When a random O atom in amorphous In2O3 (undefected) is calculated with r²SCAN with half a core hole (remark: such values missed their lab check; a learned potential made the glass), the normalized first moment of the O K-edge absorption spectrum over 528–548 eV (1 eV broadening, calibrated to the measured ZnO peak, 56-site average) is 538.35 eV, the centroid energy Ec of the O K-edge X-ray absorption spectrum (integration window 528–548 eV, 1 eV broadening, measured ZnO peak as energy calibrant, smallest value for 56 sites) is 537.79 eV, the centre of gravity of the oxygen K-edge X-ray absorption from 528 to 548 eV, with 1 eV broadening and the energy scale set by the measured ZnO peak, largest of 56 site values is 538.74 eV, the site-to-site scatter of the normalized first moment of the O K-edge absorption spectrum (1σ, 56 sites) is 0.24 eV, the O K-edge XAS centroid (528–548 eV, 1 eV broadening, calibrated to the measured ZnO peak, averaged over the 19 O sites bonded to 3 In) is 538.36 eV and the O K-edge XAS centroid (528–548 eV, 1 eV broadening, calibrated to the measured ZnO peak, averaged over the 37 O sites bonded to 4 In) is 538.35 eV.

We ran r²SCAN with a full core hole on a random O atom in a-In–Ga–Zn–O with cation ratio In:Ga:Zn = 2:1:1 (undefected) (remark: such values missed their lab check; a learned potential made the glass) and found that its normalized first moment of the O K-edge absorption spectrum over 528–548 eV (1 eV broadening, calibrated to the measured ZnO peak, 4-site average for O bound to 1 In, 2 Ga and 1 Zn) is 538.62 eV and its normalized first moment of the O K-edge absorption spectrum over 528–548 eV (1 eV broadening, calibrated to the measured ZnO peak, 5-site average for O bound to 1 In, 1 Ga and 1 Zn) is 538.46 eV.

When a random O atom in amorphous In-Ga-Zn oxide (In:Ga:Zn = 1:2:1) (defect-free) is calculated with r²SCAN with half a core hole (remark: such values missed their lab check; a learned potential made the glass), the E_centroid (O K-edge XAS, 528–548 eV, 1 eV broadening, calibrated to expt. ZnO peak, avg. of the 7 sites bonded to 2 In + 1 Ga) is 538.84 eV, the normalized first moment of the O K-edge absorption spectrum over 528–548 eV (1 eV broadening, calibrated to the measured ZnO peak, 6-site average for O bound to 2 In, 1 Ga and 1 Zn) is 538.89 eV, the E_centroid (O K-edge XAS, 528–548 eV, 1 eV broadening, calibrated to expt. ZnO peak, avg. of the 14 sites bonded to 1 In + 2 Ga) is 539.01 eV, the normalized first moment of the O K-edge absorption spectrum over 528–548 eV (1 eV broadening, calibrated to the measured ZnO peak, 4-site average for O bound to 1 In, 2 Ga and 1 Zn) is 539.18 eV, the normalized first moment of the O K-edge absorption spectrum over 528–548 eV (1 eV broadening, calibrated to the measured ZnO peak, 8-site average for O bound to 1 In, 1 Ga and 1 Zn) is 538.76 eV and the normalized first moment of the O K-edge absorption spectrum over 528–548 eV (1 eV broadening, calibrated to the measured ZnO peak, 4-site average for O bound to 1 In, 1 Ga and 2 Zn) is 538.84 eV.

We ran r²SCAN with a full core hole on the O atom (of those within 4 Å) whose 1s level changes most at an O vacancy (charge +2) in amorphous phase of InGaZnO4 (270 K/ps quench) (remark: such values missed their lab check; a learned potential made the glass; some sites aren't minima in HSE06; some sites include a lasting rearrangement of the glass) and found that its E_centroid (O K-edge XAS, 528–548 eV, 1 eV broadening, calibrated to expt. ZnO peak, avg. of the 4 sites bonded to 2 In + 1 Ga) is 538.45 eV, its E_centroid (O K-edge XAS, 528–548 eV, 1 eV broadening, calibrated to expt. ZnO peak, avg. of the 3 sites bonded to 2 In + 2 Zn) is 538.42 eV, its E_centroid (O K-edge XAS, 528–548 eV, 1 eV broadening, calibrated to expt. ZnO peak, avg. of the 6 sites bonded to 1 In + 2 Ga) is 538.50 eV, its normalized first moment of the O K-edge absorption spectrum over 528–548 eV (1 eV broadening, calibrated to the measured ZnO peak, 5-site average for O bound to 1 In, 1 Ga and 2 Zn) is 538.49 eV, its O K-edge XAS onset shift vs. the same atom without the defect (mean of 34 sites) is -0.09 eV and its change in onset energy of an atom's O K-edge absorption on introducing the defect, lowest of 34 sites is -1.40 eV.